DFT results

Compound, Symmetry, Case, Functional, Remark, Result
ReAl6, Cmcm, 0.2 at.% Re-rich, PBEsol + transition-state theory with r2SCAN vibrations, the same calculation in r2SCAN missed its lab check on diffusion in compounds; a lower path may exist, "local Arrhenius slope −k_B ∂ln D/∂(1/T) at 300 °C for net-transport, non-tracer D of whole formula units along b 2.47 eV; log10 of the mass-transport (not tracer) diffusion coefficient of whole formula units in cm²/s at 100 °C along the b axis -34.9; log10 of the mass-transport (not tracer) diffusion coefficient of whole formula units in cm²/s at 300 °C along the b axis -23.3; log10 of the mass-transport (not tracer) diffusion coefficient of whole formula units in cm²/s at 400 °C along the b axis -20.0"
MoSi2, I4/mmm, 0.2 at.% Si-rich, r2SCAN + transition-state theory with r2SCAN vibrations, this method missed its lab check on diffusion in compounds; a lower path may exist; may not be converged with the cell's size, "local Arrhenius slope −k_B ∂ln D/∂(1/T) at 300 °C for net-transport, non-tracer D of whole formula units within the basal plane 4.42 eV; log10 of the mass-transport (not tracer) diffusion coefficient of whole formula units in cm²/s at 100 °C in the basal plane -63.1; log10 of the mass-transport (not tracer) diffusion coefficient of whole formula units in cm²/s at 300 °C in the basal plane -42.2; log10 of the mass-transport (not tracer) diffusion coefficient of whole formula units in cm²/s at 400 °C in the basal plane -36.4; in-plane (basal) D_0 of the net-transport diffusivity of complete formula units, not tracer 0.0005 cm²/s; ΔV* of the net-transport diffusivity of whole formula units (not tracer), in the basal plane -0.20 atomic volumes"